crystal & space group & functional & result \\
\hline
SrCa2Zn & Cmcm & DFT-r2SCAN & minimum calcium–zinc bond distance d_min 3.16 angstrom; minimum strontium–zinc bond distance d_min 3.30 angstrom \\
C₈H₁₂Cl₂O₄ & P2₁/c & r²SCAN+rVV10 & average volume of carbon atoms by Bader partitioning 7.3 Å3; average volume of hydrogen atoms by Bader partitioning 6.1 Å3; average volume of oxygen atoms by Bader partitioning 15.1 Å3; average volume of chlorine atoms by Bader partitioning 30.1 Å3 \\